Calculated properties

Hg6S2Te3Se (P1, #1)
functional: PET-MAD-S 1.6 (machine-learned potential)
shear modulus (Hill average): 13.20 GPa
Young's modulus (Hill average): 36.05 GPa
highest zone-centre vibration of the computed cell: 254.3 cm⁻¹
energy of mixing from Hg3SSe2 and Hg3STe2 in the Cmc21 structure: 3.012 meV/atom
Poisson's ratio (Hill average): 0.365
longitudinal speed of sound in a polycrystal: 2.847 km/s

Ti-Ru-Rh-Mg compound TiRuRhMg (F-43m, #216)
functional: DFT-LDA
volume: 13.9 Å³/atom

AgHgBiF6 (silver mercury bismuth fluoride) (P3, #143)
functional: SevenNet-l3i5 (machine-learned potential)
volume: 14.3 Å³/atom

In4AsPBi2 (I-4, #82)
functional: MS0
energy of formation: -0.11 eV/atom

MnTiF6 (P-1)
functional: vdW-DF2
remark: doubtful: it includes the strain energy of another functional's geometry
energy of formation: -3.29 eV/atom

AgSrIBr5 (P1, #1)
functional: rev-vdW-DF2
computed band gap: 0.00 eV

Sc-Hf-Zn-Cd compound ScHfZnCd (P4mm, #99), lattice parameters set to ScHfZnIn values
functional: HSE06 hybrid DFT
computed band gap: 0.00 eV

Ge2SO3 (Cm)
functional: RPA@r2SCAN
energy of mixing from GeS2 and GeO2 in the P63mc structure: 133.9 meV/atom

Zn3HgW2O8 (P1)
functional: MACE-MPA-0+D3(BJ) (machine-learned potential)
bulk modulus: 66 GPa

SrAgGaN (strontium silver gallium nitride) (P4/nmm, #129)
functional: DFT (PBEsol)
bulk modulus: 80 GPa

Rh2LaAsP (I4mm, #107)
functional: HSE12s+SOC
computed band gap: 0.00 eV

InSnS3 (indium tin sulfide) (P-31m, #162)
functional: r2SCAN+D3(BJ)
hole mass (harmonic mean over directions): 1.556 m_e

MnSnBr6 (R-3)
functional: HSE06 hybrid DFT
largest spin moment on one atom: 4.665 μB

Zr-Rh-Ga compound Zr4RhGa (I422, #97)
functional: DFT (PBEsol)
remark: without LO-TO splitting
top optical phonon: 249 cm-1

ScV3B8 (scandium vanadium boride) (P6/mmm, #191)
functional: r2SCAN+D3(BJ)
volume: 8.1 Å³/atom

Ti2HfS4Se2 (P-3m1, #164)
functional: rVV10
volume: 21.7 Å³/atom